We ran BEEF-vdW on a neutral Se vacancy (6-fold site) in orthorhombic HfSe₅ in Cmcm (36-atom cell, Hf-rich growth conditions) (remark: doubtful: it includes the strain energy of another functional's geometry) and found that its E_form is 0.3 eV.
When a neutral Pd-on-Sn antisite in Pd4NiCuSn2 in Pmmm (32-atom cell, from the pure elements) is calculated with vdW-DF2 (remark: doubtful: it includes the strain energy of another functional's geometry), the E_form is -0.4 eV.
When neutral antisite Al on the Fe sublattice (next to 1 Al, 9 Fe and 4 Ga) in monoclinic Fe₆Ga₂Al in C2/m (27-atom supercell, referenced to the pure elements) is calculated with PET-OMat-S (machine-learned potential), the E_form is 0.0 eV.
When the neutral Te self-interstitial in orthorhombic ordered Cd₀.₇₅Zn₀.₂₅Se₀.₅Te₀.₅ in Pmm2 (32-atom supercell, referenced to the pure elements) is calculated with r2SCAN+SOC (remark: doubtful: it includes the strain energy of another functional's geometry), the E_form is 1.7 eV.